First-principles data

Calculations on an unsupported nanowire of diameter 0.81 nm with its axis along [110], made of cubic Rh (Fm-3m) (10 atoms per unit cell) with RPBE on rescaled r2SCAN geometries (remark: functionals differ widely on its moments) yield a Fermi-level DOS per atom of 1.84 states/(eV atom).

Calculations on a Cl atom (bonded to Si; one of 5 alike) of intact adsorbed Si2Cl6 on Ir(111), with a quarter layer of O in fcc hollows (2×2) (coverage 0.98 per nm²) with RPBE ΔSCF on r2SCAN+rVV10 geometries (remark: not checked against measurements; at best metastable, as a reacted form is lower; a charge-transfer final state, so the main line may lie higher) yield a BE(Cl 2p3/2) + Φ(adsorbate-free surface) − BE(Cl 2p3/2, Cl bonded to Si in Si2Cl6 gas) of -1.01 eV.

With r2SCAN+rVV10, we obtain for HNEtMe adsorbed on bare Ru(0001) (adsorbed as the whole molecule, 0.99 per square nanometre) a shortest bond length between an N atom of the adsorbate and an Ru atom of the surface of 2.24 Å, a largest change in d(C–N) from the free to the adsorbed molecule of 0.031 Å and a largest change in d(C–H) from the free to the adsorbed molecule of 0.012 Å.

With PBEsol on HSE06 geometries, we obtain for a P substitutional on O (P_O) in magnesium oxide (MgO) (charge +2, spin 1/2, about C2 symmetry, nucleus: O with 6 Mg at 2.09 to 2.20 Å, 2.81 Å from the atom with the most spin, mean of 2 alike) (remark: this charge is never the stable one) an isotropic hyperfine interaction with the oxygen-17 nucleus of -11.6 MHz, an A_dip(¹⁷O) (A∥ = A_iso + 2A_dip) of -9.21 MHz, an eQV_zz/h at the ¹⁷O nucleus of 1.07 MHz and a net spin within the atom's Voronoi cell of 0.059 electrons.

Calculations on a Zn atom (bonded to 4 O; 3.43 Å from the defect) at interstitial H (charge +1; as a hydroxyl; nearest metals Ga at 2.5 Å, Ga at 2.5 Å, In at 2.6 Å, Ga at 2.9 Å and Ga at 3.3 Å) in amorphous In-Ga-Zn oxide (In:Ga:Zn = 1:2:1) with HSE06 on r2SCAN geometries (remark: such values missed their lab check; a learned potential made the glass) yield a ⁶⁷Zn quadrupolar coupling constant C_Q of 20.1 MHz.

With DFT-r2SCAN, we obtain for hcp Cd (r2SCAN lattice parameters and atomic positions) an average Fermi velocity of 16.0 ×10⁵ m/s.

With HISS, we obtain for Be on In's site in bixbyite In2O3 (Ia-3) (on the In site with 6 O neighbours at a mean 2.19 Å, net spin 2 μB at charge +1 and 1 μB at charge 0) (remark: the same atoms are lower as another defect) a ΔQ (+1/0) of 3.25 amu^½ Å and a peak atomic displacement for the +1/0 charge-state pair of 0.17 Å.

Calculations on RuAl (CsCl-type) Σ9[1-10](221) STGB with Al on Ru sites (solute coverage of 3.75 nm⁻²) with r2SCAN + Landauer transport (remark: this method missed its lab check on pure metals' clean boundaries; may not be converged) yield a solute contribution to the specific grain boundary resistance of 1 fΩ m², a resistance-area product of 1.85 fΩ m², a mean reflection coefficient for electrons of 71.9 % and a Landauer–Büttiker conductance per unit area of 0.3879 ×10¹⁵ S/m².

With ωB97M-V//ωB97X-D3(BJ), we obtain for the gas-phase dissociation Hhfac⁺ → CF3CCHC(O)CF3 + OH⁺ (parent molecule: hexafluoroacetylacetone (enol)) (remark: not checked against measurements) a 0 K dissociation energy of 8.02 eV.

Calculations on a single Cu adatom on 1 ML pseudomorphic Au/W(110) with r2SCAN+rVV10 (remark: the added element's arrangement is assumed) yield a closest Au separation at the diffusion saddle point (lowest-barrier hop) of 2.46 Å, an adatom height at the transition state of the easiest hop, relative to the clean surface's outermost atom of 1.96 Å, a Bader charge at the transition state of the lowest-barrier hop of 0.22 e and an abs(μ_spin) on the adatom (Hirshfeld, easiest-hop saddle) of 0.00 Bohr magnetons.

Calculations on an O vacancy holding one H in amorphous In-Ga-Zn oxide (In:Ga:Zn = 3:2:1) (mean over 4 sites with 2 In + 1 Ga + 1 Zn around the site) with DFT-HSE06 (remark: a learned potential made the glass; not checked against measurements; the RPA puts such levels lower in energy; leaves out sites that trap nothing; some of its traps are shallow in r2SCAN, and may ionise in a larger cell) yield a (+/-) defect level below the bottom of the conduction band of -0.78 eV and a depth of the ε(+1/-1) transition level below the CBM, after any downhill hop at each charge of -0.81 eV.

Calculations on an In atom (bonded to 6 O; 3.98 Å from the defect) at interstitial H (charge +1; as a hydroxyl; nearest metals Zn at 2.3 Å, In at 2.7 Å, In at 2.7 Å, In at 2.8 Å and Zn at 3.0 Å) in a-InGaZnO4 obtained at a quenching rate of 3 K ps⁻¹ with HSE06 on r2SCAN geometries (remark: such values missed their lab check, which had only other elements; a learned potential made the glass) yield an indium-115 quadrupolar coupling C_Q of 193 MHz.

Calculations on the reaction Al* + 3 F* + 2 HCOOH(g) → Al vacancy + AlF(HCOO)2(g) + 2 HF(g) at a top Al atom (originally bonded to 3 F and 3 O) on fluorinated α-Al2O3(0001) with 10.2 F/nm² (reconstructed surface, 1.37 nm² cell) with ωB97M-V//r2SCAN+rVV10 (remark: r2SCAN+rVV10 missed its lab check on which materials etch; the starting site has a lower form; the surface has many rebuilt forms, and lower ones may exist) yield an overall reaction energy, normalised to the number of atoms removed of 4.36 eV.

Calculations on HF adsorbed on bare AlN(10-10) (coverage 1.08 per nm², reacted: split into F (on Al) and H (on N), 1 F-H bond opened) with r2SCAN+rVV10 yield a Bader charge of the adsorbate, summed over its original atoms of -0.53 e and an adsorbate-induced shift of the vacuum level of 0.46 eV.

With DFT-r2SCAN, we obtain for a single Cl atom inserted into amorphous Ru50Ta50 (mean of the model structures) (remark: not checked against measurements; a site's energy may be too low, if the glass itself settled; a learned potential made the glass) a zero-point correction to the solution energy at the most stable site (from Cl2 gas) of 0.03 eV.

With r2SCAN+rVV10, we obtain for the reaction O-H* + GaEt3 → O-GaEt2* + C2H6 (first ligand exchange) on hydroxylated monoclinic-phase HfO2 (-111), OH site density 2.3 per nm² terminal plus 2.3 per nm² bridging (periodic surface cell, 1.31 nm²) (remark: other bonds change too) a Bader charge on the reacting H atom in the transition state of 0.48 e, a Bader charge on the reacting Ga atom in the transition state of 1.44 e and a Bader charge on the reacting C atom in the transition state of -0.43 e.

With PBEsol ΔSCF on r2SCAN+rVV10 geometries, we obtain for a C atom (in CH2O; bonded to 2 H and O, and to O of the surface) of reacted HCHO (turned into CH3O2 (with OH from the slab, on Si)) on α-cristobalite SiO2(101) with 4.9 single silanols per nm² (coverage 0.61 per nm²) (remark: not checked against measurements; other products may be lower) a C 1s binding energy shift relative to C bonded to 2 H and O in gas-phase HCHO of -0.75 eV.

Calculations on Ni-Si divacancy in NiSi2 (Fm-3m) with DFT-r2SCAN (remark: this method missed its lab check on diffusion in compounds; which defect holds an off-stoichiometry is unsure) yield an effective formation energy at 300 °C and exact stoichiometry of 1.14 eV.

With B3LYP-D4/C-PCM with no outer waters, we obtain for [WO2(C3H2O4)(OH)2]2- (solvent: water) (distorted octahedral, singlet, ligand bound by 2 carboxyl O; ligand, in any protonation state: malonate) a harmonic frequency of the highest-energy normal mode of 3809 cm-1.

Calculations on Ni(CH3NC(CH3)NCH2)/NiAl(110) (Al/Ni termination) with RPBE//rev-vdW-DF2 (remark: the same calculation in rev-vdW-DF2 missed its lab check) yield a ΔE_f [Ni(s), CH4(g), NH3(g), H2(g) reference] of 6.39 eV.

Calculations on the gas-phase dissociative ionization e⁻ + Mo(O)EtCl → Mo(O)Et + Cl⁺ + 2 e⁻ with CCSD(T)//ωB97X-D3(BJ) (remark: not checked against measurements; some of this molecule's thresholds have a large triples correction; a ground state's spin is unsure) yield a thermochemical threshold at 0 K of 17.61 eV.

With transition-state theory on ωB97M-V//r2SCAN+rVV10, we obtain for the reaction Si-H* + PCl3 → Si-Cl* + PHCl2 on Si(110) slab with one H adsorbed on each Si atom of the top layer (at a gas pressure of 10 Pa, in a 1.25 nm² simulation cell) (remark: r2SCAN+rVV10 missed its lab check on sticking probabilities) a log10(net TOF / s⁻¹) at 150 °C, without competing reactions of -22.2, a log10(net TOF / s⁻¹) at 250 °C, without competing reactions of -17.9, a log10(net TOF / s⁻¹) at 350 °C, without competing reactions of -15.0 and a log10(net TOF / s⁻¹) at 450 °C, without competing reactions of -12.8.

Calculations on an O atom (bonded to 3 In and 1 Zn; 3.18 Å from the defect) at an O vacancy (charge 0; the missing O was bonded to 1 In, 1 Ga and 2 Zn; nearest metals Ga at 1.7 Å, Zn at 1.9 Å, Zn at 2.0 Å, In at 2.9 Å and Ga at 3.2 Å) in amorphous In-Ga-Zn oxide (In:Ga:Zn = 4:2:3) with LAK on r2SCAN geometries (remark: such values missed their lab check; a learned potential made the glass) yield an electric quadrupole coupling constant C_Q of the O-17 nucleus of 3.04 MHz.

Calculations on HfO2:Al (Pca2₁, 12.5% cation-site substitution, 3.12% of O sites vacant for charge balance) (cell relaxed to zero stress, single Hf28Al4O62 SQS, all units switched together through Pbcm, oxygen penetrating the cation planes) with HSE06 on r2SCAN+rVV10 geometries (remark: not checked against measurements; a more distorted form of the stress-free polar phase is lower) yield a ferroelectric switching barrier of 215.0 meV per formula unit.